First-principles data

crystal; case; method; remark; result
amorphous oxide of In and Ga in the atomic ratio 2:1; "O atom (neighbours In at 2.02 Å (which has 5 O), In at 2.05 Å (5 O), In at 2.19 Å (6 O); 2.14 Å from the defect) at an O vacancy (charge +2; the missing O was bonded to 4 In; nearest metals In at 2.3 Å, In at 2.3 Å, In at 2.5 Å, In at 2.7 Å and Ga at 3.8 Å), 1 eV broadening, energy scale calibrated to ZnO's measured peak"; LAK with a full core hole on r2SCAN geometries; "not checked against measurements; a learned potential made the glass"; "O K-edge absorption cross section at the 1st of 3 peaks 1.02 Mb; σ_peak (O K-edge, 2nd of 3 peaks) 0.59 Mb; oxygen K-edge X-ray absorption cross section at peak 3 of 3 0.52 Mb"
amorphous oxide of Ga and Zn in the atomic ratio 1:1; "O atom (neighbours Ga at 1.85 Å (which has 4 O), Ga at 1.91 Å (4 O), Zn at 2.11 Å (4 O); 1.55 Å from the defect) at an O vacancy (charge +2; the missing O was bonded to 2 Ga and 2 Zn; nearest metals Ga at 1.8 Å, Ga at 2.0 Å, Zn at 2.1 Å, Zn at 2.6 Å and Zn at 3.4 Å), 1 eV broadening, energy scale calibrated to ZnO's measured peak"; r2SCAN with a full core hole; "not checked against measurements; a learned potential made the glass"; "O K-edge absorption cross section at the 1st of 3 peaks 1.36 Mb; σ_peak (O K-edge, 2nd of 3 peaks) 0.53 Mb; oxygen K-edge X-ray absorption cross section at peak 3 of 3 0.36 Mb"
amorphous Ga2O3; O atom (neighbours Ga at 1.79 Å (which has 4 O), Ga at 1.82 Å (5 O)), defect-free, quenched sample 6, 1 eV broadening, energy scale calibrated to ZnO's measured peak; r2SCAN with half a core hole; "not checked against measurements; a learned potential made the glass"; "O K-edge absorption cross section at the 1st of 2 peaks 1.09 Mb; σ_peak (O K-edge, 2nd of 2 peaks) 0.99 Mb"
amorphous Ga-Zn oxide (Ga:Zn = 5:1); O atom (neighbours Ga at 1.88 Å (which has 5 O), Ga at 1.88 Å (4 O), Ga at 1.97 Å (5 O)), defect-free, quenched sample 1, 1 eV broadening, energy scale calibrated to ZnO's measured peak; r2SCAN with a full core hole; "not checked against measurements; a learned potential made the glass"; "O K-edge absorption cross section at the 1st of 3 peaks 1.52 Mb; σ_peak (O K-edge, 2nd of 3 peaks) 0.98 Mb; oxygen K-edge X-ray absorption cross section at peak 3 of 3 0.55 Mb"
amorphous In-Ga-Zn-O (In:Ga:Zn = 1:2:1); O atom (neighbours Ga at 1.85 Å (which has 4 O), Zn at 1.91 Å (4 O), In at 2.18 Å (6 O)), defect-free, quenched sample 8, 1 eV broadening, energy scale calibrated to ZnO's measured peak; r2SCAN with half a core hole; "not checked against measurements; a learned potential made the glass"; "O K-edge absorption cross section at the 1st of 3 peaks 1.11 Mb; σ_peak (O K-edge, 2nd of 3 peaks) 1.27 Mb; oxygen K-edge X-ray absorption cross section at peak 3 of 3 0.71 Mb"
amorphous In-Ga-Zn-O (In:Ga:Zn = 3:2:1); O atom (neighbours Ga at 1.90 Å (which has 4 O), Ga at 1.95 Å (5 O), In at 2.07 Å (6 O)), defect-free, quenched sample 3, 1 eV broadening, energy scale calibrated to ZnO's measured peak; r2SCAN with a full core hole; "not checked against measurements; a learned potential made the glass"; "O K-edge absorption cross section at the 1st of 3 peaks 0.88 Mb; σ_peak (O K-edge, 2nd of 3 peaks) 0.96 Mb; oxygen K-edge X-ray absorption cross section at peak 3 of 3 0.54 Mb"